DFT results

[r²SCAN] KRhZnH6 (P312): main component Vzz of the EFG tensor at K = -2.21 ×10²¹ V/m², EFG asymmetry parameter η at the K site = 0.00, unsigned quadrupole coupling constant (QCC) of K = 3.22 MHz, K NQR frequency ν_NQR (highest line) = 1.61 MHz, main component Vzz of the EFG tensor at Rh = 2.75 ×10²¹ V/m², EFG asymmetry parameter η at the Rh site = 0.00
[r2SCAN shifted to the HSE06 gap with spin–orbit coupling] FrBi(SeO4)2 (R-3): n(0) = 1.75, high-frequency dielectric constant = 3.07, refractive index at a wavelength of 589 nm = 1.79, static electronic birefringence = 0.018, birefringence at a wavelength of 589 nm = 0.020, Abbe number Vd = 24
[r2SCAN shifted to the HSE06 gap] cubic rubidium copper rhodium chloride (Rb2CuRhCl6) (Fm-3m): direct contribution to the absorption coefficient at 589 nm = 0.00 per μm, η_max of an ideal 0.5 μm thick solar cell (direct transitions only) = 9.2 %
[r²SCAN] orthorhombic cerium manganese nitride (Ce2MnN3) (Immm): ⟨V_Bader⟩(Ce) = 16.8 Å3, ⟨V_Bader⟩(Mn) = 11.4 Å3, ⟨V_Bader⟩(N) = 12.5 Å3
[r²SCAN] orthorhombic DyPdGa intermetallic (Pnma): 11 component of the elastic stiffness tensor in Voigt notation = 132 GPa, 12 component of the elastic stiffness tensor in Voigt notation = 68.0 GPa, 13 component of the elastic stiffness tensor in Voigt notation = 83.9 GPa, 22 component of the elastic stiffness tensor in Voigt notation = 175 GPa, 23 component of the elastic stiffness tensor in Voigt notation = 97.0 GPa, 33 component of the elastic stiffness tensor in Voigt notation = 156 GPa
[r2SCAN+U] orthorhombic perovskite ferrous titanate: 44 component of the elastic stiffness tensor in Voigt notation = 65.0 GPa, 55 component of the elastic stiffness tensor in Voigt notation = 124 GPa, 66 component of the elastic stiffness tensor in Voigt notation = 88.3 GPa
[r²SCAN] MnFeRu4Ga2 (P4/mmm): orbital-resolved DOS at EF for Mn 3d (eV⁻¹ per Mn atom) = 0.41, orbital-resolved DOS at EF for Fe 3d (eV⁻¹ per Fe atom) = 0.29, orbital-resolved DOS at EF for Ru 4d (eV⁻¹ per Ru atom) = 0.83, orbital-resolved DOS at EF for Ga 4s (eV⁻¹ per Ga atom) = 0.019, orbital-resolved DOS at EF for Ga 4p (eV⁻¹ per Ga atom) = 0.082
[r²SCAN] cubic MgNbMn4 intermetallic (F-43m): Nb 4d PDOS per atom integrated over occupied states = 4.6, DOS-weighted average of E − EF over occupied Nb 4d states = -1.99 eV, Mn 3d PDOS per atom integrated over occupied states = 5.8, DOS-weighted average of E − EF over occupied Mn 3d states = -2.42 eV